First-principles data

* N-on-O substitution at the (101) wall between head-to-tail 90° domains in tetragonal PbTiO3, charge -1, defect at (0, 0.5, 0.5) of the non-polar parent's cell, one defect per 89 Å² of wall: PBEsol on r²SCAN+rVV10 geometries (remark: not checked against measurements; the periodic cell distorts the wall's potential step; uncorrected for its images' field, which can attract the wall) defect-to-DW binding energy (positive means attraction) 0.102 eV, absolute energy difference between the two domains 0.049 eV